{"formula": "TiReS2Se2", "sg": "P-6m2", "case": "at the lattice parameters of WReS2Se2", "xc": "PBE+D3(BJ)", "magnetization M [μB/atom]": 0.00}
{"formula": "clinopyroxene CoGeO3", "case": "moments aligned ferromagnetically", "xc": "LDA", "magnetization M [μB/atom]": 0.60}
{"formula": "MgNiO2", "sg": "R-3m", "xc": "LDA+U", "magnetization M [μB/atom]": 0.50}
{"formula": "MnRuPd2", "sg": "Pmmm", "xc": "r2SCAN", "remark": "not the ground state; doubtful", "magnetization M [μB/atom]": 0.63}
{"formula": "CoZrH3", "sg": "Cmcm", "case": "moments aligned ferromagnetically", "xc": "vdW-DF2", "remark": "doubtful", "magnetization M [μB/atom]": 0.19}
{"formula": "CuAuO2", "sg": "R-3m", "xc": "PBEsol", "remark": "doubtful: the run may have ended in a false, metastable or unconverged electronic or spin state", "magnetization M [μB/atom]": 0.00}
{"formula": "Cs2LiMoF6", "sg": "Fm-3m", "xc": "PBE", "magnetization M [μB/atom]": 0.30}
{"formula": "Fe2Co2Au3", "sg": "I4mm", "case": "on the lattice of Fe2Co2Ni3", "xc": "PBE", "magnetization M [μB/atom]": 1.07}
{"formula": "Fe2Pb", "sg": "P6_3/mmc", "xc": "PBEsol", "magnetization M [μB/atom]": 1.53}
{"formula": "Fe4PtNi3", "sg": "P4/mmm", "xc": "PBEsol", "magnetization M [μB/atom]": 1.59}
{"formula": "TiVO4", "sg": "P21/c", "case": "+1.5% biaxial strain in the (001) plane", "xc": "LDA", "magnetization M [μB/atom]": 0.16}
{"formula": "Ce2TeS", "sg": "P4/mmm", "xc": "RPBE+D3", "remark": "doubtful", "magnetization M [μB/atom]": 0.40}
{"formula": "RuCo3Si4", "sg": "R3", "case": "-0.5% strain applied along the [1-100] axis", "xc": "PBEsol", "magnetization M [μB/atom]": 0.10}
{"formula": "Co2Ni2CuPd", "sg": "P3m1", "case": "+1% strain applied along the [0001] axis", "xc": "PBE", "magnetization M [μB/atom]": 0.83}
{"formula": "MnRh2Lu", "sg": "Fm-3m", "xc": "PBE", "magnetization M [μB/atom]": 1.10}
{"formula": "VMoS2Se2", "sg": "P-6m2", "xc": "PBE", "magnetization M [μB/atom]": 0.15}
{"formula": "Rb2OsCl3Br3", "sg": "Fmm2", "xc": "r2SCAN", "magnetization M [μB/atom]": 0.22}
{"formula": "FeSbAsS", "sg": "P4/nmm", "xc": "PBEsol", "magnetization M [μB/atom]": 0.51}
{"formula": "CoFe", "sg": "C2/c", "xc": "TPSS", "magnetization M [μB/atom]": 2.22, "experimental value": "CoFe (ordered CsCl type, Pm-3m): saturation moment per atom = 2.5 μB (298 K, atomically ordered, approximate value)"}
{"formula": "Mn2SO4", "sg": "P2/c", "case": "at the lattice parameters of Zn2SO4", "xc": "PBEsol", "magnetization M [μB/atom]": 1.43}
{"formula": "MoCo2", "sg": "Fd-3m", "case": "-0.75% strain applied along the [001] axis", "xc": "PBEsol", "magnetization M [μB/atom]": 0.42}
{"formula": "Zr5CrN6", "sg": "Pmmm", "case": "at the lattice parameters of Zr5TiN6", "xc": "revPBE", "magnetization M [μB/atom]": 0.22}
{"formula": "Fe4Co5Ni", "sg": "P4/mmm", "case": "+1.5% strain applied along the [100] axis", "xc": "r2SCAN", "magnetization M [μB/atom]": 2.12}
{"formula": "Sr4WFe3O12", "sg": "P4/mmm", "xc": "PBE", "magnetization M [μB/atom]": 0.55}